Simulation summary

Crystal & Space group & System & Method & Typical spacing from one arsenic atom to the closest other arsenic atom [Å] & Typical interatomic distance from arsenic to the closest ruthenium atom [Å] & Typical spacing from one ruthenium atom to the closest other ruthenium atom [Å] \\
\hline
Ru & P63/mmc, No. 194 & randomly distributed As_Ru substitutional defects, 3.1 for every 100 atomic sites of the perfect crystal & DFT (PBEsol) & 3.78 & 2.62 & 2.61 \\